At4Ba4Cl3F [I-42m, no. 121] | PET-MAD-S 1.6+D3(BJ) (machine-learned potential) | C44: 10.31 GPa | Poisson's ratio (Hill): 0.338
Al3CoCr2 [P4/mmm, no. 123] | MACE-MPA-0 (machine-learned potential) (remark: not the ground state) | C44: 122.7 GPa | Poisson's ratio (Hill): 0.268 | polycrystalline longitudinal elastic wave velocity v_l: 6.367 km/s | S-wave velocity of the polycrystalline material: 3.584 km/s | Debye temperature (elastic): 503.4 K
Ca2In2O5 [I-42m, no. 121] | MACE-MPA-0 (machine-learned potential) | C44: 23.23 GPa | Poisson's ratio (Hill): 0.376 | polycrystalline longitudinal elastic wave velocity v_l: 5.241 km/s | S-wave velocity of the polycrystalline material: 2.337 km/s | Debye temperature (elastic): 316.2 K
TiHfCAs [P-6m2] | PET-OMat-S (machine-learned potential) | C44: 143.4 GPa | Poisson's ratio (Hill): 0.241 | polycrystalline longitudinal elastic wave velocity v_l: 5.865 km/s | S-wave velocity of the polycrystalline material: 3.425 km/s | Debye temperature (elastic): 462.0 K